Simulation summary

## Zr4Al (space group I4/m), (110) surface, 5.0 Å film
DFT-PBEsol results
DOS near E$_F$ (about ±0.2 eV): 1.399 states/eV per atom

## tetragonal Ba$_2$AuO$_4$ (space group I4/mmm, No. 139), (001) slab, 12.9 Å thin film
hybrid DFT (HSE06) results
DOS near E$_F$ (about ±0.2 eV): 0.048 states/eV per atom

## Pt2CuGa (space group I4/mmm), (100) surface, 7.9 Å film
r2SCAN+SOC results
DOS near E$_F$ (about ±0.2 eV): 0.410 states/eV per atom

## tetragonal Au$_2$AgAl (space group P4/mmm, No. 123)
LDA (VWN) results
DOS near E$_F$ (about ±0.2 eV): 0.267 states/eV per atom

## B1 HoSb
DFT (LDA) results
DOS near E$_F$ (about ±0.2 eV): 8.837 states/eV per atom
average band velocity magnitude at E$_F$: 0.328 10⁵ m/s
spin polarization near the Fermi level: -96.04 %
largest atomic spin magnetic moment: 3.641 Bohr magnetons
lab value: ordered moment = 9.3 μB (for Ho)

## tetragonal BaCoSi (space group P4/nmm, No. 129), (100) slab, 7.8 Å thin film
DFT (r2SCAN) results
DOS near E$_F$ (about ±0.2 eV): 0.625 states/eV per atom
spin polarization near the Fermi level: 5.94 %
largest atomic spin magnetic moment: 0.304 Bohr magnetons

## monoclinic Mg$_2$Pd$_3$Zn$_4$ (space group C2/m, No. 12), (010) slab, 7.8 Å thin film
MS-PBEl results
DOS near E$_F$ (about ±0.2 eV): 0.342 states/eV per atom

## tetragonal YTaAl (space group P4/nmm, No. 129), (100) slab, 8.1 Å thin film
optB86b-vdW results
DOS near E$_F$ (about ±0.2 eV): 1.097 states/eV per atom

## Rh3CoGa4 (space group P4/mmm), (110) surface, 10.5 Å film
hybrid DFT (HSE06) results
DOS near E$_F$ (about ±0.2 eV): 0.279 states/eV per atom
spin polarization near the Fermi level: 9.56 %
largest atomic spin magnetic moment: 1.708 Bohr magnetons

## L12 TiPd$_3$ (space group Pm-3m, No. 221)
hybrid DFT (HSE06) results
DOS near E$_F$ (about ±0.2 eV): 0.239 states/eV per atom
average band velocity magnitude at E$_F$: 4.613 10⁵ m/s

## tetragonal La$_5$CS$_4$ (space group I4/m, No. 87), (110) slab, 19.3 Å thin film
DFT-PBEsol results
DOS near E$_F$ (about ±0.2 eV): 0.419 states/eV per atom

## trigonal Co$_6$PdNi (space group P3m1, No. 156)
DFT-PBEsol results
DOS near E$_F$ (about ±0.2 eV): 0.938 states/eV per atom
spin polarization near the Fermi level: -64.22 %
shear modulus (VRH average): 103.1 GPa
isotropic Young's modulus in the Voigt–Reuss–Hill (VRH) scheme: 269.3 GPa
elastic stiffness c11: 382.7 GPa
elastic stiffness c12: 180.7 GPa